Computed values

bare Ru(0001) surface, inhibitor layer of isopropanol (bound by iPrOH → C3H7O* + ½ H2), 1.57 nm² cell by rev-vdW-DF2//r2SCAN+rVV10 (remark: r2SCAN+rVV10 missed its lab check on layers' densities and losses) → ΔE_rxn per added molecule, 0 → 0.6 nm⁻² -1.09 eV, ΔE_rxn per added molecule, 0.6 → 1.3 nm⁻² -1.06 eV, ΔE_rxn per added molecule, 1.3 → 1.9 nm⁻² -1.00 eV, ΔE_rxn per added molecule, 1.9 → 2.5 nm⁻² -1.02 eV, ΔE_rxn per added molecule, 2.5 → 3.2 nm⁻² -0.84 eV, ΔE_rxn per added molecule, 3.2 → 3.8 nm⁻² -0.65 eV
baddeleyite-type hafnium oxide, S_O, charge +1, spin 1/2, on the O site with 3 Hf at a mean 2.08 Å, about C1 symmetry, nucleus: O with 4 Hf at 2.13 to 2.29 Å, 2.92 Å from the atom with the most spin by HSE06 (remark: this charge is never the stable one) → l = 1 component of the spin population in the atom's PAW sphere 0.011 electrons
amorphous indium gallium zinc oxide with an atomic ratio of In:Ga:Zn = 1:1:2, O atom (bonded to 2 In and 2 Zn; 2.94 Å from the defect) at interstitial H (charge -1; as H on metal; nearest metals Ga at 1.6 Å, Zn at 1.9 Å, Zn at 2.3 Å, In at 3.0 Å and Zn at 3.2 Å) by HSE06 on r2SCAN geometries (remark: such values missed their lab check; a learned potential made the glass; usually not the lowest form at this charge; includes a lasting rearrangement of the glass) → ¹⁷O quadrupole coupling constant (C_Q) -2.00 MHz
H interstitial in 4:1:1 (In:Ga:Zn) amorphous In-Ga-Zn oxide, 174-atom sample no. 3, Fermi level at the conduction band minimum, against ½H2 by HSE06 (remark: a learned potential made the glass; not checked against measurements) → formation energy E^f[X^q] of the lowest-energy site, q = +1 -1.17 eV, formation energy of the charge -1 defect at its most stable site, with only hydrides counted in the -1 state 0.63 eV, most-stable-site formation energy (charge -1, OH plus two adjacent trapped electrons) 0.31 eV
unsaturated bond on a Si atom bonded to three C atoms, close to the interface of SiO₂ on 4H-SiC(11̄00), 0.3 Å into the 4H-SiC from interface 2, total charge 0, reaction: Si• + H2 → Si-H + H by r2SCAN + harmonic transition-state theory (remark: one path at one site in one model; a doubtful saddle; no saddle lies above both ends; only H's modes are counted; no tunnelling; the same calculation in HSE06 missed its lab check) → forward H/D kinetic isotope effect at 125 °C 2.6, forward H/D kinetic isotope effect at 400 °C 1.8
BN (boron nitride) (space group F4̄3m, #216), Hᵢ-Si_B associate, in its lowest form at each charge by DD-r2SCAN (remark: the pair may not be bound; not checked against measurements) → relaxation volume in charge state +2 with the Fermi level at the valence band maximum 11.4 Å^3, V_rel (q = +2, EF = CBM) 12.6 Å^3, minimum dE_f/dε over defect orientations for biaxial tensile strain in the (001) plane, q = +2, EF at the VBM -481 meV/%, largest (most positive) strain derivative of the formation energy among defect orientations, (001) biaxial tension, charge state +2, Fermi level at the valence band maximum -429 meV/%, strain derivative of the defect formation energy for uniaxial stress along [110] (tensile strain positive), charge state +2, EF at the VBM, minimum over defect orientations -317 meV/%, formation energy change per unit tensile strain under [110] uniaxial stress, highest value over orientations, q = +2, EF at the valence band maximum -165 meV/%
amorphous Si:H at 10 at.% H concentration (cell composition H₁₂Si₁₀₈), one H2O molecule, at one cell's lowest site, centred 2.69 Å from the nearest atom of the undisturbed glass, closest contact H to H 1.89 Å by r2SCAN on r2SCAN+rVV10 geometries (remark: not checked against measurements; a learned potential made the glass; for the intact gas, which may also react with the glass) → incorporation energy E_inc (free-gas reference, negative means bound) -0.30 eV
a-InGaZnO₄ cooled at a rate of 3 × 10¹² K/s, O atom (bonded to 2 In and 1 Ga; to 1 In, 1 Ga and 1 Zn without the defect; 3.06 Å from the defect) at an O vacancy holding two H (charge +2; as one H on metal and a hydroxyl; the missing O was bonded to 2 In and 1 Zn; nearest metals In at 2.1 Å, Zn at 2.1 Å, In at 2.2 Å, Ga at 2.9 Å and Zn at 3.4 Å) by r2SCAN (remark: such values missed their lab check; a learned potential made the glass) → ¹⁷O quadrupole coupling constant (C_Q) 5.56 MHz, EFG asymmetry parameter η 0.14
pseudomorphic Co/Mo(110), 2 monolayers by r2SCAN+rVV10 → workfunction 4.23 eV, nearest-neighbor distance from the first layer to substrate Mo 2.57 Å, Bader partial charge per atom in the first layer -0.13 e, abs(ms) per atom in the topmost layer, Hirshfeld partitioning 2.03 Bohr magnetons, top-layer εd relative to EF -1.74 eV
amorphous SiO2 with 4.1 OH per nm², acetylacetone (enol) adsorbed, 1.45 nm² cell by rev-vdW-DF2//r2SCAN+rVV10 (remark: not checked against measurements; one patch of a glass that a learned potential made; the slab has a lower form) → adsorption energy for molecular (undissociated) adsorption, negative if favourable -1.07 eV
gas-phase dissociation ZnCpCl → ZnCl + Cp by ωB97M-V//ωB97X-D3(BJ) (remark: not checked against measurements) → bond dissociation energy at 0 K 2.92 eV
hydroxylated (0001) slab of hexagonal La₂O₃ (OH coverage: 10.0 nm⁻²), surface O atom (bonded to 2 La, and to Hf of the adsorbate; 0.2 Å below the adsorbate-free surface's top heavy atom; one of 2 alike) beside the adsorbed product of the step O-H* + O-Hf(NEtMe)3* → (O)2Hf(NEtMe)2* + HNEtMe (earlier: Hf(NEtMe)4 binds at O-H and loses NEtMe as HNEtMe), coverage 0.83 per nm² by r2SCAN ΔSCF on r2SCAN+rVV10 geometries (remark: its lab check passed, but had no case like this; one of several forms of this termination; the surface is metastable, as it has a lower form; the substrate's O line converged slowly; the product may have lower forms; a little less sure, as it converged slowly) → ΔEB(O 1s) relative to the substrate line 0.44 eV, final-state contribution to the O 1s core-level shift relative to the substrate peak 0.31 eV